Simulation summary

compound; symmetry; theory; remark; energy of mixing from InNiSb and InNiBi in the F-43m structure [meV/atom]
In4Ni4BiSb3; P-43m, #215; LDA; doubtful: it includes the strain energy of another functional's geometry; 1.180